Computed values

monoclinic Ba₃Ge₂Sb₄ in P2₁/c, no. 14
functional: r2SCAN+rVV10
formation energy per atom: -0.80 eV atom⁻¹

tetragonal Tc₂Ge in I4/mmm, no. 139
functional: r2SCAN
formation energy per atom: -0.11 eV atom⁻¹

Sr2Ag5ScS6 in C2/m
functional: r2SCAN
formation energy per atom: -1.15 eV atom⁻¹

half-Heusler ScPtBi
functional: r2SCAN
formation energy per atom: -1.06 eV atom⁻¹